Simulation summary

Calculations on CaBe2CS [P3m1] (+2.4% biaxial strain in the (0001) plane) with PBE0@PBE yield a calculated band gap of 2.91 eV.